Calculated properties

Ti2ZnN, (10-10) film, about 13 Å thick, with Cr for the outermost Ti by DFT-r2SCAN (remark: doubtful) → work function 3.57 eV